First-principles data

HSEsol run on YScSb₂(112̄0) surface in P3̄m1, film thickness 12.6 Å finished: theoretical band gap = 0.00 eV